formula  symmetry  system  functional  remark  result
zincblende magnesium selenide  -  Rh incorporated on the Mg sublattice, on 1 of 27 sublattice sites  HSE06  -  calculated energy gap between occupied and unoccupied states 2.133 eV; total magnetic moment per cell 3 μB; maximum spin magnetic moment on a single atom 1.875 μB
K2CuVS4  Fddd  Cl incorporated on the S sublattice, on 1 of 16 sublattice sites  PBEsol  -  calculated energy gap between occupied and unoccupied states 0.017 eV
In2Ga2As3Sb  Fmm2  Si substituting for Sb, 1 in 4  SOGGA  -  calculated energy gap between occupied and unoccupied states 0.000 eV
In4NAs3  P-4m2  neutral In vacancy (next to 2 N), 32-site supercell  HSE06  doubtful: the moment doesn't fit the electron count, so bands are partly filled on this k-mesh  calculated energy gap between occupied and unoccupied states 0.000 eV; total magnetic moment per cell 2 μB; maximum spin magnetic moment on a single atom 0.809 μB
Ga2Al5Sb7  I-4m2  neutral Sb vacancy (site 4 of 4), 28-site supercell  HSE06  -  calculated energy gap between occupied and unoccupied states 0.000 eV
LiNbO3-type lithium metatantalate  -  Co incorporated on the Li sublattice, on 1 of 8 sublattice sites  HSE06  -  calculated energy gap between occupied and unoccupied states 1.816 eV; total magnetic moment per cell 2 μB; maximum spin magnetic moment on a single atom 2.057 μB
Sc3ZnN  Imma  Mo incorporated on the Sc sublattice (13-fold site), doped with 16.7% molybdenum  HSE06  -  calculated energy gap between occupied and unoccupied states 0.000 eV
RbBS3  P21/c  Ba substituting for Rb, 1 in 8  vdW-DF2  -  calculated energy gap between occupied and unoccupied states 0.634 eV